We ran PBEsol ΔSCF on r2SCAN+rVV10 geometries on a surface Rh atom (bonded to 9 Rh, and to C of the adsorbate; level with the adsorbate-free surface's top heavy atom; one of 3 alike) beside reacted AlMe2(OiPr) (split into C4H10AlO (on Rh) and CH3 (on Rh)) on adsorbate-free Rh (111) facet (surface concentration Γ = 1.01 nm⁻²) (remark: its lab check passed, but had no case like this; other products may be lower) and found that its core-level Rh 3d5/2 binding energy (from the Fermi level, calibrated to one measured line) is 306.97 eV and its core-level Rh 3d5/2 binding-energy shift (relative to the substrate's own line) is -0.25 eV.